{"compound": "La2YPd4Ge3", "space_group": "P-4m2, No. 115", "method": "DFT (r2SCAN)", "shear modulus [GPa]": 19.6, "universal anisotropy index": 1.2}
{"compound": "Hf4AuC2Sb", "space_group": "P-6m2, No. 187", "method": "DFT (r2SCAN)", "shear modulus [GPa]": 52.9, "Young's modulus [GPa]": 143, "universal anisotropy index": 0.31}
{"compound": "Ru2CuZn9", "space_group": "P4/mmm", "method": "DFT (r2SCAN)", "shear modulus [GPa]": 53.5, "Young's modulus [GPa]": 142, "Poisson ratio": 0.33, "hydrostatic bulk modulus [GPa]": 138, "universal anisotropy index": 2.7, "bulk over shear modulus": 2.58}
{"compound": "ScHf2Zn", "space_group": "I4/mmm, No. 139", "method": "DFT (r2SCAN)", "shear modulus [GPa]": 60.5, "Young's modulus [GPa]": 149, "Poisson ratio": 0.23, "hydrostatic bulk modulus [GPa]": 93.4, "universal anisotropy index": 0.81}
{"compound": "Ti2PdSn", "space_group": "I4/mmm, No. 139", "method": "DFT (r2SCAN)", "shear modulus [GPa]": 40.6, "Young's modulus [GPa]": 111, "universal anisotropy index": 6.6}
{"compound": "Ca6PtSb2", "space_group": "P-62m, No. 189", "method": "r2SCAN+rVV10", "shear modulus [GPa]": 21.5, "Young's modulus [GPa]": 55.3, "Poisson ratio": 0.29, "hydrostatic bulk modulus [GPa]": 43.5, "universal anisotropy index": 0.01}
{"compound": "TiNb3", "space_group": "Fm-3m, No. 225", "method": "DFT (r2SCAN)", "shear modulus [GPa]": 20.5, "Young's modulus [GPa]": 58.9, "universal anisotropy index": 1.6, "lab value": "Ti0.25Nb0.75 (alloy, Im-3m): Young's modulus 104 GPa (298 K, dynamic impact)"}
{"compound": "Sr2Pd4AuSn3", "space_group": "P-4m2, No. 115", "method": "DFT (r2SCAN)", "shear modulus [GPa]": 11.4}
{"compound": "Mg3MnPd4", "space_group": "P4/mmm, No. 123", "method": "DFT (r2SCAN)", "shear modulus [GPa]": 49.5, "Young's modulus [GPa]": 129, "universal anisotropy index": 1.1}
{"compound": "La2RhPt3Si4", "space_group": "P-4m2, No. 115", "method": "DFT (r2SCAN)", "shear modulus [GPa]": 62.8, "Young's modulus [GPa]": 165, "Poisson ratio": 0.32, "universal anisotropy index": 0.75}
{"compound": "Sr2CuGa3Al4", "space_group": "P-4m2, No. 115", "method": "DFT (r2SCAN)", "shear modulus [GPa]": 28.7, "universal anisotropy index": 0.51}
{"compound": "V14MoIr", "space_group": "P4/mmm", "method": "DFT (r2SCAN)", "shear modulus [GPa]": 54.1, "Young's modulus [GPa]": 149, "universal anisotropy index": 0.83}
{"compound": "Ca6Al2NF", "space_group": "Fm-3m", "method": "DFT (r2SCAN)", "shear modulus [GPa]": 23.4, "Young's modulus [GPa]": 60.0, "Poisson ratio": 0.28, "universal anisotropy index": 3.0}
{"compound": "La3FeSn", "space_group": "P4mm, No. 99", "method": "DFT (r2SCAN)", "shear modulus [GPa]": 26.7, "universal anisotropy index": 0.36}
{"compound": "Ba2MgSbO6", "space_group": "Fm-3m", "method": "DFT (r2SCAN)", "shear modulus [GPa]": 57.1, "universal anisotropy index": 0.01}
{"compound": "La6RuRhIn2", "space_group": "R-3, No. 148", "method": "DFT (r2SCAN)", "shear modulus [GPa]": 17.2, "Young's modulus [GPa]": 46.2, "universal anisotropy index": 0.19}